DFT results

[DFT-r2SCAN] amorphous InGaZnO4 (cooled at 270 K/ps), O atom (bonded to 1 In and 2 Ga; to 1 In and 3 Ga without the defect; 2.96 Å from the defect) at interstitial H (charge +1; as a hydroxyl; nearest metals Ga at 2.5 Å, Ga at 2.6 Å, Ga at 2.7 Å, In at 2.8 Å and Zn at 2.8 Å) (remark: not checked against measurements; a learned potential made the glass; without the cell's charged background, about 0.2 eV higher per unit of positive charge; with the core hole its sign may differ): initial-state O 1s binding energy relative to the average for oxygen in the defect-free film = 0.04 eV, O 1s binding energy shift without final-state effects, relative to the same atom in the absence of the defect = 0.07 eV